formula; symmetry; case; theory; remark; result
surface decomposition of SiF2I2* to SiFI2* + F* on the Si termination of NbSi2(10-12); -; -; RPBE//rev-vdW-DF2; not checked against measurements; reaction energy (each species adsorbed separately) -0.48 eV
cubic YRuGa3; Pm-3m, No. 221; r2SCAN structure; r2SCAN + spin-orbit coupling; -; product ρλ of resistivity and mean free path (constant mean free path) 22.1 ×10⁻¹⁶ Ω m²
low-density amorphous InGaZnO4 (5.24 g/cm³); -; "In atom (with a share of the trapped electrons; neighbours O at 2.16, 2.18 and 2.19 Å; nearest metal Ga at 3.07 Å; 2.86 Å from the defect) at interstitial H (charge -1; as a hydroxyl; nearest metals Zn at 2.4 Å, In at 2.7 Å, Zn at 2.8 Å, In at 2.9 Å and In at 2.9 Å)"; LAK on r2SCAN geometries; "such values missed their lab check, which had only other elements; a learned potential made the glass; it may ionize in a larger cell; metals trap two of the electrons, and in HSE06 such forms are almost never as stable as charge +1"; "quadrupole coupling C_Q of ¹¹⁵In -103 MHz; field-gradient asymmetry η 0.47"
monoclinic HfO2; P21/c; interstitial Au, charge +1, atom: Hf with 7 O at 2.06 to 2.25 Å and 1 Au at 2.65 Å, 2.7 Å from the defect; HSE06 ΔSCF on r2SCAN geometries; "such values missed their lab check, which had only other elements; the frozen core may make Hf's shifts 10 to 20% too large"; core-level Hf 4f binding-energy shift (relative to the perfect crystal) 0.29 eV
amorphous SiO2 with 4.1 OH per nm²; -; "reaction O-H* + MoF6 → O-MoF5* + HF at a full inhibitor layer of ethanol (bound by EtOH + OH* → C2H5O* + H2O; 3.4 per nm²), less one molecule per cell,, 1.45 nm² cell, gas at 10 Pa"; transition-state theory on optB88-vdW//r2SCAN+rVV10; "not checked against measurements; one patch of a glass that a learned potential made; the slab has a lower form; with estimated vibrations"; "log10 of the net rate per site in s⁻¹, ignoring competing reactions (250 °C) -3.8; log10 of the net rate per site in s⁻¹, ignoring competing reactions (400 °C) -3.2; log10 of the net rate per site in s⁻¹, ignoring competing reactions (550 °C) -2.7"
clean Ge(001)-(2×1) under −3.0% biaxial strain; -; neutral Si atom on Ge's site, 1.20 nm² cell; r2SCAN+rVV10; -; "mean length of the Si atom's bonds to the host (in the top atomic layer) 2.38 Å; mean length of the Si atom's bonds to the host (in the second atomic layer) 2.41 Å; mean length of the Si atom's bonds to the host (in the third atomic layer (between the dimer rows)) 2.39 Å; mean length of the Si atom's bonds to the host (in the third atomic layer (under a dimer row)) 2.38 Å; mean length of the Si atom's bonds to the host (in the fourth atomic layer (between the dimer rows)) 2.40 Å; mean length of the Si atom's bonds to the host (in the fourth atomic layer (under a dimer row)) 2.36 Å"
fcc Ir symmetric tilt Σ5 (210)/[001] GB with Si solute; -; substituting for Ir 2.8 Å from the boundary plane, one solute atom per 0.83 nm²; r2SCAN; this method missed its lab check; segregation energy from a substitutional site in bulk Ir (negative if bound) -0.32 eV
Sc_Al + V_N complex at the (21-30)-plane 180° domain wall in wurtzite AlN; -; an IDB* with a kink every 2½ cells, whose step moves those kinks, charge +1, defect at (0.333, 0.667, 0) and (-0.333, 0.333, 0) of the non-polar parent's cell, one defect per 82 Å² of wall; r2SCAN+rVV10; -; "shortest bond of Sc (at its best place at the wall) 2.00 Å; Bader charge of Sc (at its best place at the wall) 1.80 e; shortest bond of Sc (in its preferred domain) 2.01 Å; Bader charge of Sc (in its preferred domain) 1.80 e"
an O vacancy near the interface of amorphous Al2O3 on amorphous InGaZnO4; -; 2.0 Å into the amorphous Al2O3 from interface 2; HSE06; "one site in one model; one charge is only metastable; a lower structure may be missing; this method missed its lab check"; "transition level above valence band of amorphous InGaZnO4 (+2/+1) 4.83 eV; transition level above valence band of amorphous InGaZnO4 (+2/0) 3.85 eV"
CsCl-type LuAu; -; r2SCAN structure; HSE06; -; mean Fermi velocity 9.91 ×10⁵ m/s
surface reaction Si2H6(ads) + F(ads) → SiH3SiH2(ads) + HF(ads) on Si-terminated PtSi(011) (lattice parameters b < a < c); -; -; rev-vdW-DF2; "this method missed its lab check; only an estimate, as no saddle converged"; activation barrier from the separately adsorbed reactants 1.12 eV
CH3 adsorbed on C54-TiSi2(111) with Si termination; -; -; rev-vdW-DF2; -; "shortest bond from adsorbate C to surface Si 1.91 Å; longest C-H bond length within the adsorbate 1.12 Å"
TS2 for cleavage of the Si–N bond of Si(NHSiH3)2(OH)–NHSiH3 (silicon nitride cluster model) by aqueous HCl; -; "3 further explicit waters, etchant at 1 mol/L, its parts already together, associative path; at this point: Si-N breaks"; ωB97M-V/SMD//B3LYP-D4; -; "Si-N Wiberg bond order (bond to the leaving group) 0.17; intrinsic atomic orbital charge on the central Si 1.66 e; intrinsic atomic orbital charge on the leaving N -0.99 e"
lithium–cobalt neutral-atom pair in isolation; -; lowest electronic state found, spin-unrestricted; scalar-relativistic Hartree-Fock; unlike r2SCAN's; "net number of unpaired spins (0.7 Å apart) 2; net number of unpaired spins (0.8 Å apart) 2; net number of unpaired spins (0.9 Å apart) 2"
dissociation of adsorbed CH2NH into adsorbed CH2N and H on Ru(0001); -; -; RPBE//rev-vdW-DF2; -; "activation barrier from the adsorbed reactant 0.79 eV; energy of the transition state relative to the gas-phase reactant -0.26 eV"
hydroxylated bixbyite In2O3(111) surface with 3.4 bridging OH/nm²; -; "band of the rock of CH3 bonded to Si (mixed with the antisymmetric Si-C stretch of CH3 bonded to Si; the 2nd highest in wavenumber of 3 such; 2 modes per cell) at the reacting site after the step O-H* + SiMe3(NMe2) → O-SiMe3* + HNMe2, 1.8 nm² cell"; PBEsol; "not checked against measurements; the product may have lower forms; rough, from few k-points"; infrared intensity (per cell, summed over both in-plane directions) 57 km/mol